Calculated properties

hcp Cu; PBE; average DOS within approximately ±0.2 eV of the Fermi level: 0.335 states/eV per atom; mean Fermi velocity ⟨vF⟩: 9.838 10⁵ m/s
B2 ScRu, -1.5% biaxial strain in the (001) plane; PBEsol; average DOS within approximately ±0.2 eV of the Fermi level: 0.890 states/eV per atom; mean Fermi velocity ⟨vF⟩: 5.252 10⁵ m/s; strain energy: 6.570 meV per atom; average in-plane stress (tensile positive): -4.445 GPa
Co3 Cu3 Nb1 Os1 [P-4m2, tetragonal]; BLYP; average DOS within approximately ±0.2 eV of the Fermi level: 1.085 states/eV per atom; electron spin polarization in an energy window around EF: -17.64 %; max. atomic spin moment ms: 0.872 Bohr magnetons
Ge2 Si2 Ta1 Ti1 [F222, orthorhombic], +1.5% shear strain between [010] and [001]; PBEsol; average DOS within approximately ±0.2 eV of the Fermi level: 0.282 states/eV per atom; strain energy: 0.918 meV per atom; τ: 1.315 GPa